With LAK on r²SCAN geometries, we obtain for Mg-doped InAs (F-43m, 6.25% of In sites substituted, 1.1×10²¹ cm⁻³) (ordered neutral dopants, r2SCAN+rVV10 lattice parameters of the pristine host, spin-orbit coupling neglected) (remark: the same calculation in HSE06 missed its lab check) a rise of the absorption edge (undoped host with as many holes in rigid bands) of 0.534 eV, an optical effective mass (undoped host with as many holes in rigid bands) of 0.516 m_e and a unscreened plasma energy (undoped host with as many holes in rigid bands) of 1.72 eV.
Calculations on hexagonal GaN (P63mc) in which Ge substitutes for 2.08% of the Ga (dopant concentration 9.2×10²⁰ cm⁻³) (regularly spaced neutral dopants, constrained to the pristine r2SCAN cell, no SO coupling) with TASK on r²SCAN geometries (remark: the same calculation in HSE06 missed its lab check) yield a rise of the absorption edge (undoped host with as many electrons in rigid bands) of 1.313 eV, an optical effective mass (undoped host with as many electrons in rigid bands) of 0.406 m_e and a unscreened plasma energy (undoped host with as many electrons in rigid bands) of 1.76 eV.
Calculations on 2H-MoTe<sub>2</sub> (space group P63/mmc) doped with 1.6×10²¹ cm⁻³ niobium occupying 12.5% of the molybdenum sites (layered bulk crystal, periodic neutral dopants, pristine r2SCAN+rVV10 cell, no SOC) with TASK on r²SCAN+rVV10 geometries (remark: the same calculation in HSE06 missed its lab check) yield a rise of the absorption edge (undoped host with as many holes in rigid bands) of 0.194 eV, an optical effective mass (undoped host with as many holes in rigid bands) of 1.26 m_e and a unscreened plasma energy (undoped host with as many holes in rigid bands) of 1.33 eV.
Calculations on ZnO (P63mc) with Sb on 1.39% of the Zn sites (5.9×10²⁰ cm⁻³) (periodic array of neutral dopants, at the undoped r2SCAN lattice, site symmetry 3m, no spin-orbit coupling) with r²SCAN (remark: the same calculation in HSE06 missed its lab check; another form is close in energy, and other methods may prefer it) yield a rise of the absorption edge (undoped host with as many electrons in rigid bands) of 0.956 eV, an optical effective mass (undoped host with as many electrons in rigid bands) of 0.395 m_e and a unscreened plasma energy (undoped host with as many electrons in rigid bands) of 1.43 eV.
With HSE06 on r²SCAN geometries, we obtain for Ia-3 In<sub>2</sub>O<sub>3</sub> containing 1.9×10²¹ Cl atoms/cm³ in place of 4.17% of the O atoms (regularly spaced neutral dopants, constrained to the pristine r2SCAN cell, no SO coupling) (remark: this method missed its lab check) a rise of the absorption edge (undoped host with as many electrons in rigid bands) of 1.735 eV, an optical effective mass (undoped host with as many electrons in rigid bands) of 0.440 m_e and a unscreened plasma energy (undoped host with as many electrons in rigid bands) of 2.45 eV.
With LAK on r²SCAN geometries, we obtain for GaAs (F-43m) with Ge on 6.25% of the Ga sites (1.4×10²¹ cm⁻³) (periodic array of neutral dopants, at the undoped r2SCAN lattice, no spin-orbit coupling) (remark: the same calculation in HSE06 missed its lab check; the sampled k-points may miss some valleys) a rise of the absorption edge (undoped host with as many electrons in jellium) of 0.743 eV, an optical effective mass (undoped host with as many electrons in jellium) of 0.248 m_e and a unscreened plasma energy (undoped host with as many electrons in jellium) of 2.76 eV.
With LAK on r²SCAN geometries, we obtain for hexagonal ZnO (P63mc) in which Nb substitutes for 2.08% of the Zn (dopant concentration 8.8×10²⁰ cm⁻³) (periodic array of neutral dopants, at the undoped r2SCAN lattice, site symmetry m, no spin-orbit coupling) (remark: the same calculation in HSE06 missed its lab check; another form is close in energy, and other methods may prefer it) a rise of the absorption edge (undoped host with as many electrons in rigid bands) of 1.615 eV, an optical effective mass (undoped host with as many electrons in rigid bands) of 0.520 m_e and a unscreened plasma energy (undoped host with as many electrons in rigid bands) of 2.16 eV.
With TASK on r²SCAN geometries, we obtain for heavily doped GaAs (F-43m) with 1.56% substitution of As by Si ([Si] = 3.4×10²⁰ cm⁻³) (regularly spaced neutral dopants, constrained to the pristine r2SCAN cell, no SO coupling) (remark: the same calculation in HSE06 missed its lab check) a rise of the absorption edge of 0.253 eV, an optical effective mass of the holes of 0.393 m_e and a unscreened plasma energy of 1.10 eV.
Calculations on InP (F-43m) with Se on 1.56% of the P sites (3.1×10²⁰ cm⁻³) (periodic array of neutral dopants, at the undoped r2SCAN+rVV10 lattice, no spin-orbit coupling) with r²SCAN (remark: the same calculation in HSE06 missed its lab check; the sampled k-points may miss some valleys) yield a rise of the absorption edge (undoped host with as many electrons in jellium) of 0.887 eV, an optical effective mass (undoped host with as many electrons in jellium) of 0.258 m_e and a unscreened plasma energy (undoped host with as many electrons in jellium) of 1.28 eV.
With r²SCAN, we obtain for germanium (space group Fd-3m) substitutionally doped with thallium to 3.4×10²⁰ atoms/cm³ (0.781 atomic percent) (neutral dopants in a periodic supercell, undoped r2SCAN lattice parameters, without SOC, CBM taken at L) (remark: the same calculation in HSE06 missed its lab check) a rise of the absorption edge of 0.334 eV, an optical effective mass of the holes of 0.277 m_e and a unscreened plasma energy of 1.30 eV.
Calculations on Ge:P (Fd-3m, 3.12 at.% substitutional, N_P = 1.4×10²¹ cm⁻³) (neutral dopants in a periodic supercell, undoped r2SCAN lattice parameters, without SOC, CBM taken at L) with LAK on r²SCAN geometries (remark: the same calculation in HSE06 missed its lab check) yield a rise of the absorption edge (undoped host with as many electrons in rigid bands) of 0.486 eV, an optical effective mass (undoped host with as many electrons in rigid bands) of 0.215 m_e and a unscreened plasma energy (undoped host with as many electrons in rigid bands) of 2.96 eV.
With r²SCAN, we obtain for InP (F-43m) with Sn on 3.7% of the In sites (7.3×10²⁰ cm⁻³) (periodic array of neutral dopants, at the undoped r2SCAN+rVV10 lattice, no spin-orbit coupling) (remark: the same calculation in HSE06 missed its lab check) a rise of the absorption edge (undoped host with as many electrons in rigid bands) of 1.036 eV, an optical effective mass (undoped host with as many electrons in rigid bands) of 0.276 m_e and a unscreened plasma energy (undoped host with as many electrons in rigid bands) of 1.90 eV.
With r²SCAN, we obtain for InAs (F-43m) with Cd on 3.12% of the In sites (5.6×10²⁰ cm⁻³) (periodic array of neutral dopants, at the undoped r2SCAN+rVV10 lattice, no spin-orbit coupling) (remark: the same calculation in HSE06 missed its lab check) a rise of the absorption edge of 0.390 eV, an optical effective mass of the holes of 0.477 m_e and a unscreened plasma energy of 1.27 eV.
Calculations on InAs (F-43m) with S on 6.25% of the As sites (1.1×10²¹ cm⁻³) (periodic array of neutral dopants, at the undoped r2SCAN+rVV10 lattice, no spin-orbit coupling) with HSE06 on r²SCAN geometries (remark: this method missed its lab check) yield a rise of the absorption edge (undoped host with as many electrons in rigid bands) of 1.615 eV, an optical effective mass (undoped host with as many electrons in rigid bands) of 0.248 m_e and a unscreened plasma energy (undoped host with as many electrons in rigid bands) of 2.48 eV.
Calculations on germanium (space group Fd-3m) substitutionally doped with aluminum to 8.1×10²⁰ atoms/cm³ (1.85 atomic percent) (neutral dopants in a periodic supercell, undoped r2SCAN lattice parameters, without SOC, CBM taken at L) with HSE06 on r²SCAN geometries (remark: this method missed its lab check) yield a rise of the absorption edge of 0.625 eV, an optical effective mass of the holes of 0.296 m_e and a unscreened plasma energy of 1.94 eV.
With LAK on r²SCAN geometries, we obtain for In2O3 (Ia-3) with Ta on 3.12% of the In sites (9.5×10²⁰ cm⁻³) (periodic array of neutral dopants, site beside 6 O, at the undoped r2SCAN lattice, site symmetry 2, no spin-orbit coupling) (remark: the same calculation in HSE06 missed its lab check; another form is close in energy, and other methods may prefer it) a rise of the absorption edge (undoped host with as many electrons in rigid bands) of 1.680 eV, an optical effective mass (undoped host with as many electrons in rigid bands) of 0.463 m_e and a unscreened plasma energy (undoped host with as many electrons in rigid bands) of 2.39 eV.
With r²SCAN, we obtain for Si-doped In<sub>2</sub>O<sub>3</sub> (Ia-3, 9.5×10²⁰ cm⁻³, 3.12% of In sites substituted) (charge-neutral periodic doping, site bonded to 6 oxygen atoms, cell fixed to the undoped r2SCAN lattice, dopant site symmetry -3, no spin-orbit interaction) (remark: the same calculation in HSE06 missed its lab check; another form is close in energy, and other methods may prefer it) a rise of the absorption edge (undoped host with as many electrons in rigid bands) of 1.221 eV, an optical effective mass (undoped host with as many electrons in rigid bands) of 0.389 m_e and a unscreened plasma energy (undoped host with as many electrons in rigid bands) of 1.84 eV.
With r²SCAN, we obtain for Ge (Fd-3m) with As on 3.12% of the Ge sites (1.4×10²¹ cm⁻³) (periodic array of neutral dopants, at the undoped r2SCAN lattice, no spin-orbit coupling, conduction band edge taken at L) (remark: the same calculation in HSE06 missed its lab check) a rise of the absorption edge (undoped host with as many electrons in rigid bands) of 0.639 eV, an optical effective mass (undoped host with as many electrons in rigid bands) of 0.202 m_e and a unscreened plasma energy (undoped host with as many electrons in rigid bands) of 3.05 eV.
Calculations on InP (F-43m) with C on 3.12% of the P sites (6.1×10²⁰ cm⁻³) (periodic array of neutral dopants, at the undoped r2SCAN+rVV10 lattice, no spin-orbit coupling) with LAK on r²SCAN geometries (remark: the same calculation in HSE06 missed its lab check) yield a rise of the absorption edge of 0.177 eV, an optical effective mass of the holes of 0.566 m_e and a unscreened plasma energy of 1.22 eV.
With TASK on r²SCAN geometries, we obtain for germanium (space group Fd-3m) substitutionally doped with gallium to 8.1×10²⁰ atoms/cm³ (1.85 atomic percent) (neutral dopants in a periodic supercell, undoped r2SCAN lattice parameters, without SOC, CBM taken at L) (remark: the same calculation in HSE06 missed its lab check) a rise of the absorption edge (undoped host with as many holes in rigid bands) of 0.735 eV, an optical effective mass (undoped host with as many holes in rigid bands) of 0.274 m_e and a unscreened plasma energy (undoped host with as many holes in rigid bands) of 2.02 eV.
With TASK on r²SCAN geometries, we obtain for heavily doped GaAs (F-43m) with 3.7% substitution of As by C ([C] = 8.1×10²⁰ cm⁻³) (regularly spaced neutral dopants, constrained to the pristine r2SCAN cell, no SO coupling) (remark: the same calculation in HSE06 missed its lab check) a rise of the absorption edge (undoped host with as many holes in rigid bands) of 0.465 eV, an optical effective mass (undoped host with as many holes in rigid bands) of 0.404 m_e and a unscreened plasma energy (undoped host with as many holes in rigid bands) of 1.67 eV.
Calculations on Ia-3 In<sub>2</sub>O<sub>3</sub> containing 1.9×10²¹ W atoms/cm³ in place of 6.25% of the In atoms (charge-neutral periodic doping, site bonded to 6 oxygen atoms, cell fixed to the undoped r2SCAN lattice, dopant site symmetry 2, no spin-orbit interaction) with LAK on r²SCAN geometries (remark: the same calculation in HSE06 missed its lab check; another form is close in energy, and other methods may prefer it) yield a rise of the absorption edge (undoped host with as many electrons in rigid bands) of 1.680 eV, an optical effective mass (undoped host with as many electrons in rigid bands) of 0.463 m_e and a unscreened plasma energy (undoped host with as many electrons in rigid bands) of 2.39 eV.
Calculations on Ti-substituted ZnO (P63mc, Zn-site dopant fraction 6.25%, dopant concentration 2.6×10²¹ cm⁻³) (regularly spaced neutral dopants, constrained to the pristine r2SCAN cell, no SO coupling) with r²SCAN (remark: the same calculation in HSE06 missed its lab check) yield a rise of the absorption edge (undoped host with as many electrons in rigid bands) of 1.998 eV, an optical effective mass (undoped host with as many electrons in rigid bands) of 0.584 m_e and a unscreened plasma energy (undoped host with as many electrons in rigid bands) of 2.50 eV.
Calculations on hexagonal ZnO (P63mc) in which F substitutes for 2.08% of the O (dopant concentration 8.8×10²⁰ cm⁻³) (regularly spaced neutral dopants, constrained to the pristine r2SCAN cell, no SO coupling) with HSE06 on r²SCAN geometries (remark: this method missed its lab check) yield a rise of the absorption edge (undoped host with as many electrons in rigid bands) of 1.134 eV, an optical effective mass (undoped host with as many electrons in rigid bands) of 0.419 m_e and a unscreened plasma energy (undoped host with as many electrons in rigid bands) of 1.70 eV.
With TASK on r²SCAN geometries, we obtain for Hf-substituted ZnO (P63mc, Zn-site dopant fraction 6.25%, dopant concentration 2.6×10²¹ cm⁻³) (regularly spaced neutral dopants, constrained to the pristine r2SCAN cell, no SO coupling) (remark: the same calculation in HSE06 missed its lab check) a rise of the absorption edge (undoped host with as many electrons in rigid bands) of 2.733 eV, an optical effective mass (undoped host with as many electrons in rigid bands) of 0.668 m_e and a unscreened plasma energy (undoped host with as many electrons in rigid bands) of 3.31 eV.
Calculations on heavily doped InAs (F-43m) with 3.12% substitution of In by Zn ([Zn] = 5.6×10²⁰ cm⁻³) (ordered neutral dopants, r2SCAN+rVV10 lattice parameters of the pristine host, spin-orbit coupling neglected) with HSE06 on r²SCAN geometries (remark: this method missed its lab check) yield a rise of the absorption edge (undoped host with as many holes in rigid bands) of 0.387 eV, an optical effective mass (undoped host with as many holes in rigid bands) of 0.450 m_e and a unscreened plasma energy (undoped host with as many holes in rigid bands) of 1.30 eV.
Calculations on InGaZnO4 (R3m) with Nb on 11.1% of the In sites (1.4×10²¹ cm⁻³) (crystal with Ga and Zn in separate layers, periodic array of neutral dopants, at the undoped r2SCAN lattice, site symmetry m, no spin-orbit coupling) with TASK on r²SCAN geometries (remark: the same calculation in HSE06 missed its lab check; another form is close in energy, and other methods may prefer it; dopant states pin the Fermi level, so the carrier count is an estimate) yield a rise of the absorption edge (undoped host with as many electrons in rigid bands) of 0.964 eV, an optical effective mass (undoped host with as many electrons in rigid bands) of 0.409 m_e and a unscreened plasma energy (undoped host with as many electrons in rigid bands) of 1.67 eV.
Calculations on Be-doped InAs (F-43m, 6.25% of In sites substituted, 1.1×10²¹ cm⁻³) (ordered neutral dopants, r2SCAN+rVV10 lattice parameters of the pristine host, spin-orbit coupling neglected) with r²SCAN (remark: the same calculation in HSE06 missed its lab check) yield a rise of the absorption edge of 0.615 eV, an optical effective mass of the holes of 0.518 m_e and a unscreened plasma energy of 1.72 eV.
With r²SCAN, we obtain for heavily doped GaAs (F-43m) with 1.56% substitution of As by S ([S] = 3.4×10²⁰ cm⁻³) (regularly spaced neutral dopants, constrained to the pristine r2SCAN cell, no SO coupling) (remark: the same calculation in HSE06 missed its lab check) a rise of the absorption edge (undoped host with as many electrons in rigid bands) of 0.667 eV, an optical effective mass (undoped host with as many electrons in rigid bands) of 0.176 m_e and a unscreened plasma energy (undoped host with as many electrons in rigid bands) of 1.64 eV.
With r²SCAN, we obtain for heavily doped InP (F-43m) with 3.12% substitution of P by Se ([Se] = 6.1×10²⁰ cm⁻³) (ordered neutral dopants, r2SCAN+rVV10 lattice parameters of the pristine host, spin-orbit coupling neglected) (remark: the same calculation in HSE06 missed its lab check) a rise of the absorption edge (undoped host with as many electrons in rigid bands) of 0.995 eV, an optical effective mass (undoped host with as many electrons in rigid bands) of 0.271 m_e and a unscreened plasma energy (undoped host with as many electrons in rigid bands) of 1.77 eV.
With LAK on r²SCAN geometries, we obtain for β-phase Ga<sub>2</sub>O<sub>3</sub> (C2/m) at a doping level of 3.2×10²¹ cm⁻³ (Zr substituting for 8.33% of the Ga atoms) (neutral dopant in a periodic supercell, site coordinated by 6 O, undoped r2SCAN lattice parameters, without SOC) (remark: the same calculation in HSE06 missed its lab check) a rise of the absorption edge (undoped host with as many electrons in rigid bands) of 1.893 eV, an optical effective mass (undoped host with as many electrons in rigid bands) of 0.587 m_e and a unscreened plasma energy (undoped host with as many electrons in rigid bands) of 2.73 eV.
Calculations on InP (F-43m) with Si on 3.12% of the P sites (6.1×10²⁰ cm⁻³) (periodic array of neutral dopants, at the undoped r2SCAN+rVV10 lattice, no spin-orbit coupling) with HSE06 on r²SCAN geometries (remark: this method missed its lab check) yield a rise of the absorption edge (undoped host with as many holes in rigid bands) of 0.337 eV, an optical effective mass (undoped host with as many holes in rigid bands) of 0.496 m_e and a unscreened plasma energy (undoped host with as many holes in rigid bands) of 1.31 eV.